DFT results

## M-phase (P21/c) Hf₀.₅Zr₀.₅O₂ (1̄11) film with 6 layers of metal ions and vacuum on both sides, Hf and Zr in alternate planes, bare, doped with 1 Ti for Hf per 44 Å² cell, dopants in the outermost cation layer
r2SCAN+rVV10 results
remark: not checked against measurements
solution energy relative to rutile TiO₂ and monoclinic HfO₂: 0.072 eV per Ti
E_vac offset change vs. undoped film (dopant-side face − far face): 0.18 eV